DFT results

crystal; symmetry; case; theory; remark; result
Pd4Pt5FeMg4; Cm, monoclinic; middle pair; HISS; -; "density of states within about 0.4 eV of the Fermi level 0.305 states/eV per atom; spin polarisation near the Fermi level -6.27 %; net spin moment of the cell 7.829 μB; largest spin moment on one atom 3.642 μB"
Bi2AuMg6; P-62m, hexagonal; neutral V_Mg (10-fold site), relative to the pure elements, supercell of 27 atoms; vdW-DF-C09; doubtful: it includes the strain energy of another functional's geometry; defect formation energy 1.5 eV
Al8Mg3Ca; P3m1, trigonal; neutral V_Al (site 4 of 4), relative to the pure elements, supercell of 36 atoms; HSE; doubtful: it includes the strain energy of another functional's geometry; defect formation energy 0.5 eV
Cu2RhHf3; -; (110) film, ~9 Å thick ({110} of the parent cubic lattice), outermost Cu replaced by Ni; HSE; -; work function 4.0 eV
Ru3Cr; P63/mmc, hexagonal; -; LAK; -; density of states within about 0.4 eV of the Fermi level 1.084 states/eV per atom
HfTaC2; P4/nmm; (110) surface, 11.3 Å film; HSE; -; calculated band gap 0.0 eV
SrLi4As2; R-3m, rhombohedral; Bi_As, on 1 of 14 sublattice sites; optB88-vdW; doubtful: it includes the strain energy of another functional's geometry; substitution energy 1.0 eV
Pb2SnSeTe2; P1; neutral Se vacancy (next to 3 Pb and 3 Sn), 24-atom cell; GGA-PBEsol; -; "mean outward shift of the defect site's first shell of neighbours -0.055 Å; largest shift of a host atom 0.271 Å"
LaRh2GaGe; I4mm; neutral Ga-on-Ge antisite, 25-atom cell, from the pure elements; r²SCAN; -; defect formation energy 0.2 eV
Bi2AgF8; C2/m, monoclinic; -; GGA-PBEsol; -; volume 14 Å³/atom
Hf2Sc2N3; P-1, triclinic; neutral C_i, relative to the pure elements, supercell of 28 atoms; r²SCAN; -; defect formation energy -2.2 eV
Fe2YGeP; I4mm, tetragonal; neutral Ge_P, relative to the pure elements, supercell of 25 atoms; MACE-MPA-0 (machine-learned potential); -; defect formation energy 1.5 eV